Computed values

## (Ta, N) co-substituted perovskite SrHfO₃ (1 Ta on Hf sites and 1 N on O sites per 8 formula units), 0 K clamped monodomain response, lowest-energy atomic arrangement found, zero-stress geometry in P1, axes a_pc ≤ b_pc ≤ c_pc
DFT-PBEsol results
remark: not checked against measurements; the cell is polar, so this may be a frozen ferroelectric's response
large-signal ε_r (E ∥ a, ±1 MV/cm): 34.7
field-induced polarization along a at 1 MV/cm (stiffer sense): 2.98 μC/cm²
stored energy density at 1 MV/cm along a (stiffer field polarity): 1.49 J/cm³
a-axis polarisation induced by a field of 1 MV/cm in the more polarisable sense: 2.99 μC/cm²
volumetric energy density on charging to 1 MV cm⁻¹ in the dielectrically softer sense along a: 1.49 J/cm³

## (1 1 10) symmetric tilt boundary with tilt axis [11̄0] in C11b MoSi₂
r²SCAN + Landauer transport results
remark: this method missed its lab check on pure metals' clean boundaries; sensitive to the cell, as the crystal has few channels; may not be converged
resistance-area product: 12.2 fΩ m²
electron reflection coefficient R (mean): 61.6 %
Landauer conductance per unit area: 0.05063 ×10¹⁵ S/m²

## Er-substituted GaN in the rocksalt structure (Er cation-site fraction 50%), zero stress, one Ga₂₄Er₂₄N₄₈ special quasirandom structure (SQS)
HSE06 on r²SCAN+rVV10 geometries results
remark: the same calculation in r2SCAN+rVV10 missed its lab check
energy difference from the wurtzite phase, E − E_wurtzite: 287.6 meV per formula unit

## one aluminum atom incorporated on the iridium sublattice of IrSi at 0.6 Å below the silicon-terminated (011) face, lattice constants ordered b < a < c, aluminum displaced from the site upon relaxation
BEEF-vdW on rescaled rev-vdW-DF2 geometries results
remark: the same calculation in rev-vdW-DF2 missed its lab check on pure metals; reference state: a whole plane shifted sideways, so it may depend on the slab's size
impurity segregation energy, E(this site) − E(same site type 3.5 Å deep): 0.19 eV